MACE-MPA-0 (machine-learned potential) predicts that Pb4HfZr3S12 (space group Pm) (remark: without LO-TO splitting) has a highest optical phonon frequency at Γ of 311 cm^-1. PET-MAD-S 1.6 (machine-learned potential) gives MgSn₂Bi₂ intermetallic (space group R-3m) (remark: without LO-TO splitting) a highest optical phonon frequency at Γ of 155 cm^-1. PBEsol predicts that Pt₂PdCo₃ intermetallic (space group P3m1) (remark: without LO-TO splitting) has a highest optical phonon frequency at Γ of 294 cm^-1. PBEsol predicts that Hf4Se3S (space group C2) (remark: without LO-TO splitting) has a highest optical phonon frequency at Γ of 317 cm^-1. PBEsol gives Ba4Ru2SO7 (space group C2/m) (remark: without LO-TO splitting) a highest optical phonon frequency at Γ of 646 cm^-1. PBEsol gives BaSiV₂O₈ (space group P-3m1) (remark: without LO-TO splitting) a highest optical phonon frequency at Γ of 1017 cm^-1. EAM (force field) gives CoAgCu₂ intermetallic (space group Pmm2) (remark: without LO-TO splitting) a highest optical phonon frequency at Γ of 256 cm^-1. r2SCAN+D3(BJ) gives C₃₀H₃₂N₂O₂ (space group P-1) (remark: without LO-TO splitting) a highest optical phonon frequency at Γ of 3209 cm^-1.